{"compound": "orthorhombic SrPbTi₂O₆", "space_group": "Pmm2", "system": "neutral O self-interstitial, 30-atom host supercell, chemical potentials taken from the elemental phases", "method": "PW91", "remark": "doubtful: it includes the strain energy of another functional's geometry", "defect formation enthalpy ΔHf [eV]": 1.14}
{"compound": "fcc Pb", "system": "(001) facet, 7.4 Å thick film", "method": "PBEsol", "vacuum work function [eV]": 3.83, "observed": "Pb (Fm-3m): work function 4 eV (approximate value)"}
{"compound": "rock salt PbS", "method": "vdW-DF-C09", "remark": "doubtful: it includes the strain energy of another functional's geometry", "formation energy from the elements [eV atom⁻¹]": -0.74, "observed": "formation enthalpy -100 kJ/mol (298 K)"}
{"compound": "tetragonal Mn₂CoGaN", "space_group": "P4/mmm", "method": "PBE", "unit cell dimension a [Å]": 3.752, "c-axis lattice parameter [Å]": 3.824, "density ρ [g/cm³]": 7.790, "avg. NN distance rNN [Å]": 2.039, "avg. distance from Mn to its 2 NNs [Å]": 1.876}